First-principles data

r2SCAN, against HSE06's band edges gives the point defect Fe_Lu in orthorhombic lutetium molybdate a donor ionisation energy (EC − ED) of 4.37 eV, an acceptor energy level EA measured from the top of the valence band of 4.02 eV and an energy separation between the deepest defect level and the nearest band edge of 1.46 eV.
r2SCAN, against HSE06's band edges gives the point defect O_i in Ga2Al4O9 (space group P-3c1) a donor ionisation energy (EC − ED) of 5.06 eV, an acceptor energy level EA measured from the top of the valence band of 3.94 eV and an energy separation between the deepest defect level and the nearest band edge of 2.68 eV.